DFT results

Formula; System; Functional; Remark; Standard Gibbs energy change at 25 °C [kJ/mol]
aqueous conversion of [Fe(C7H5O2)(H2O)5]²⁺ (octahedral, sextet, ligand bound by 1 carboxyl O) to [Fe(C7H5O2)(H2O)4]²⁺ (octahedral, sextet, ligand bound by 2 carboxyl O); "balanced by liquid water; ligand, in any protonation state: benzoate"; ωB97M-V/SMD//B3LYP-D4 with no outer waters; not checked against measurements; 9.9